{"compound": "NbRu₃(0001) surface", "space_group": "P6₃/mmc", "system": "8.7-Å-thick slab", "method": "rVV10", "DOS within ~0.2 eV of EF [states/eV per atom]": 1.001}
{"compound": "Sc4PtNi2Au", "space_group": "R-3m", "system": "(10-10) surface, 6.6 Å film", "method": "PBEsol", "electron work function [eV]": 3.45}
{"compound": "Ag2GaSnSe4", "space_group": "I-4", "system": "neutral Ag vacancy (site 2 of 2), 40-atom cell, from the pure elements", "method": "PET-OMat-S (machine-learned potential)", "formation enthalpy [eV]": 0.03}
{"compound": "Hg3PI3", "space_group": "Pm", "system": "Tl substituting for Hg (2-fold site), 1 in 12", "method": "B3PW91", "remark": "doubtful", "calculated largest energy gap near the Fermi level [eV]": 1.061}
{"compound": "Co₄PdZr", "space_group": "F-43m", "system": "Pt(Co), 1/16 substitution", "method": "AM05", "DOS within ~0.4 eV of EF [states/eV per atom]": 1.299, "spin polarization P close to the Fermi level [%]": -65.64, "total magnetization of the cell [Bohr magnetons]": 20.66, "largest atomic spin magnetic moment [Bohr magnetons]": 1.420}
{"compound": "α-tin(311) surface", "system": "5.9 Å layer with hydrogen surface passivation", "method": "HSE06", "conduction band minimum below the vacuum level [eV]": 3.40}
{"compound": "Hf₂Pt₃S₇Se₃", "space_group": "Cm", "system": "sheet, 1-layer", "method": "r²SCAN+D3(BJ)", "remark": "doubtful", "ionization potential [eV]": 5.75}
{"compound": "ILi₂O₆Y(11-20) surface", "space_group": "R-3", "system": "7.7-Å-thick slab", "method": "SG4", "calculated bandgap [eV]": 1.19}
{"compound": "Ti2PtNiSi2", "space_group": "R3m", "system": "neutral Si vacancy (4-fold site), 24-atom cell, from the pure elements", "method": "WC", "remark": "doubtful: it includes the strain energy of another functional's geometry", "formation enthalpy [eV]": 4.14}
{"compound": "YRu2Zn2C", "space_group": "P4/mmm", "method": "HSE12s", "DOS within ~0.4 eV of EF [states/eV per atom]": 0.347, "shear modulus (VRH average) [GPa]": 94.31, "VRH Young's modulus [GPa]": 238.8, "elastic modulus C11 [GPa]": 385.9, "elastic modulus C12 [GPa]": 102.6, "elastic modulus C13 [GPa]": 88.23}
{"compound": "LaP₂Rh₂(100) surface", "space_group": "P4/nmm", "system": "8.3-Å-thick slab", "method": "HISS", "calculated bandgap [eV]": 0.00}
{"compound": "GeLi₂Se₄Zr", "space_group": "P2/m", "system": "P(Se) (next to 1 Ge, 3 Li and 2 Zr), 1/16 substitution", "method": "PBEsol", "ΔE_sub [eV]": 1.27}